First-principles data

With CHGNet 0.3.0 (machine-learned potential), we obtain for InGa4Sb5 (R3m) a mean atomic volume of 31.2 Å3/atom.
Calculations on orthorhombic K2PbBiSb (Ima2, orthorhombic) with PET-MAD-S 1.6 (machine-learned potential) yield a bulk elastic modulus of 13 GPa.